Computed values

| crystal | space group | system | method | single-axis long-lived local moment of the paramagnetic phase with the frontier bands treated in DMFT [μB] |
|---|---|---|---|---|
| VCs2Se3 | C2/m | bands: r2scan, kelvin: 600 | r2SCAN+DMFT on the frontier bands at 600 K, paramagnetic | 0.0 |